Calculated properties

crystal  symmetry  theory  bulk modulus [GPa]
C8H13ClN4O3  #5  r2SCAN+rVV10  24